DFT results

pristine anatase TiO2(101), etch step HF(g) → F (on 1 Ti) + H (on 1 O) (HF splitting its H-F bond, starting over Ti and O), periodic surface cell, 1.16 nm² in area by r2SCAN+rVV10 => F-H distance at the transition state (a bond that the reaction breaks) 1.16 Å, lower bound on the transition state's imaginary frequency 773 cm-1